formula; symmetry; system; functional; remark; result
pair of neutral F and Nb atoms in vacuum; -; spin-polarized (unrestricted), lowest state found; scalar-relativistic r²SCAN; -; "net number of unpaired spins (0.5 Å apart) 0.00; net number of unpaired spins (0.6 Å apart) 0.00; net number of unpaired spins (0.7 Å apart) 2; net number of unpaired spins (0.8 Å apart) 2; net number of unpaired spins (0.9 Å apart) 2; net number of unpaired spins (1 Å apart) 2"
amorphous indium gallium oxide (In:Ga = 3:1 in atomic ratio) with interstitial oxygen; -; site relaxing to a peroxide at q = 0, d(O–In) = 2.09, 2.23 Å on the first O and 2.20, 2.22 Å on the second, EF = E_CBM, μ_O = ½E(O₂); DD-PBE0; "a learned potential made the glass; not checked against measurements, and a related check on crystals missed; one site in one model"; "formation energy (charge 0) 0.97 eV; formation energy (charge -2) -0.66 eV"
amorphous In-Ga oxide (In:Ga = 2:1); -; "In atom (bonded to 5 O; 3.95 Å from the defect) at interstitial H (charge -1; as H on metal; nearest metals In at 1.9 Å, In at 2.0 Å, In at 2.4 Å, Ga at 2.7 Å and Ga at 3.2 Å)"; LAK on r²SCAN geometries; "such values missed their lab check, which had only other elements; a learned potential made the glass; usually not the lowest form at this charge"; quadrupole coupling C_Q of ¹¹⁵In -266 MHz
rutile TiO₂–SiO₂ with (101) superlattice ordering; -; 1/3 cation-plane sequence, zero-stress P21 structure, undistorted rutile reference frame; DFT-LDA; not checked against measurements; "lattice constant a 4.231 Å; lattice constant b 4.250 Å; lattice constant c 2.762 Å; volume per formula unit 24.83 Å³; largest deviation of a cell angle from 90° 0.6 degrees"
cubic diamond (carbon); -; Gd_C center, net charge -1 per defect, number density 1 x 10^20/cm^3, scattering by free charge carriers excluded; HSE06 (partly with r²SCAN force constants) + T-matrix and Boltzmann transport; "the same calculation in r2SCAN missed its lab check on dopants that give free carriers; from a small supercell, whose images affect the defect strongly"; "mean phonon-defect scattering rate from the force-constant change alone (4 THz) 5.0 ns⁻¹; mean phonon-defect scattering rate from the force-constant change alone (6 THz) 59 ns⁻¹; mean phonon-defect scattering rate from the force-constant change alone (8 THz) 810 ns⁻¹; mean phonon-defect scattering rate from the force-constant change alone (12 THz) 140 ns⁻¹; mean phonon-defect scattering rate from the force-constant change alone (16 THz) 170 ns⁻¹; mean phonon-defect scattering rate from the force-constant change alone (24 THz) 140 ns⁻¹"
low-density amorphous SiO₂ network; -; one Ne atom, at one supercell's bottleneck, with a closest Ne–O contact of 3.08 Å and its centre 3.08 Å from the nearest atom of the empty host; r²SCAN+rVV10; "not checked against measurements; the glass is a bond-switching model; the barrier is only a lower bound for its path; a lower path may be missing; the top is approximate, as no saddle converged"; "barrier to permeation (highest point of the easiest path through the glass, relative to the free gas) -0.08 eV; barrier to diffusion (highest point of the easiest path through the glass, relative to the lowest site) 0.06 eV; zero-point correction to the barrier to permeation 0.01 eV"
dimolybdenum nitride; I4₁/amd, tetragonal; Ru_Mo center; r2SCAN meta-GGA; "not checked against measurements; the host's order may not be its lowest; the perfect host can distort, which makes this less sure; may not be converged with the cell's size"; solution energy (against bulk Ru and bulk Mo) 0.56 eV
clean Mo(110) surface; -; "bis(ethylcyclopentadienyl)ruthenium adsorbed on a full inhibitor layer of 3-hexyne (bound by hexyne → C6H9* + ½ H2; 3.3 per nm²), less one molecule per cell,, lateral cell area: 1.54 nm²"; rev-vdW-DF2//r²SCAN+rVV10; not checked against measurements; molecular adsorption energy (negative if bound) -0.62 eV
monolayer PtS₂ supported on a monolayer of polar α-phase In₂Se₃; -; PtS₂ (2×2) rotated 30° on the four-coordinate face of the polar monolayer (√3×√3), the latter strained to match and polarized toward the interface; rev-vdW-DF2; not checked against measurements; "interlayer binding energy 13.66 meV/Å²; interlayer spacing between the facing atomic planes 3.270 Å; electrostatic potential step (vacuum above minus below) 1.013 V"
the gas-phase dissociative electron attachment e⁻ + Ge(NHMe)(NEtMe) → Ge(NHMe) + NEtMe⁻; -; -; ωB97M-V//ωB97X-D3(BJ); not checked against measurements; thermochemical threshold energy at 0 K 2.43 eV
excess Cu atom dissolved in OSG (SiCOH) with 1 methyl : 3 Si; -; total cell charge +1, mean over cells of the lowest-energy site; r2SCAN meta-GGA; "this method missed its lab check; the glass is a bond-switching model"; distance from Cu to its nearest atom 1.89 Å
Hf₂CoP; P2₁/m, monoclinic; r²SCAN geometry, b < a < c setting; LAK; -; mean Fermi velocity 3.92 ×10⁵ m/s
second transition state of F⁻ attack on the SiCN model cluster Si(CH₂SiH₃)(OH)₂-NHSiH₃ in aqueous solution (Si–N cleavage pathway); -; "3 further explicit waters, etchant at 1 mol/L, associative path; at this point: H transfer"; B3LYP-D4/C-PCM; -; "Si-N distance (bond to the leaving group) 1.949 Å; magnitude of the imaginary frequency 1060 cm-1"
α-Al2O3; R-3c; In on Al's site, neutral, 1e20 defects/cm³; PBEsol (partly with r²SCAN force constants) + T-matrix and Boltzmann transport; the same calculation in r2SCAN missed its lab check; "mean phonon-defect scattering rate from the force-constant change alone (2 THz) 0.16 ns⁻¹; mean phonon-defect scattering rate from the force-constant change alone (3 THz) 0.93 ns⁻¹; mean phonon-defect scattering rate from the force-constant change alone (4 THz) 3.4 ns⁻¹; mean phonon-defect scattering rate from the force-constant change alone (6 THz) 36 ns⁻¹; mean phonon-defect scattering rate from the force-constant change alone (8 THz) 74 ns⁻¹; mean phonon-defect scattering rate from the force-constant change alone (12 THz) 90 ns⁻¹"
diffusion of the interstitial O along the coincidence interface of Al3Sc(111) with Ti-terminated TiN(111); -; 1:4 coincidence cell, rotation angle 0°, TiN strained by -3.4% and -3.4%; DFT (PBEsol); "the same calculation in r2SCAN missed its lab check; an idealized interface"; "migration barrier (along [10-1]) 0.88 eV; migration barrier (along [-12-1]) 0.88 eV; migration barrier in the easiest direction minus the bulk's 0.46 eV; migration barrier in the easiest direction minus the bulk's, plus the segregation energy -0.15 eV"
β-Si₃N₄(0001) with F and NH coverages of 6.0 and 6.0 nm⁻², respectively; -; "etch step (*N)SiF3 + *Si-F → *N-*Si + SiF4(g), where the two that stay were already bonded before the step (SiF4 leaving, with a neighbour's F; once the site has reacted with 2 HF), lateral cell area of 1.50 nm²"; HSE06-D3(BJ)//r²SCAN+rVV10; "r2SCAN+rVV10 missed its lab check on desorption; the product is barely a minimum"; desorption energy of the gaseous product 0.39 eV